CH2NC on the (111) surface of iridium was studied in rev-vdW-DF2, where its nearest surface Ir distance from adsorbate C equals 2.04 Å, its max. C-N bond length (adsorbate) equals 1.34 Å and its max. C-H bond length (adsorbate) equals 1.10 Å.